Computed values

Formula  Space group  System  Functional  Chemical isomer shift of antimony with respect to InSb [mm/s]  Electric quadrupole interaction parameter eQV_zz for antimony [mm/s]
Ra₂LuSbO₆  Fm-3m  121Sb nuclear gamma resonance (NGR) spectrum  DFT (r2SCAN)  8.12  0.00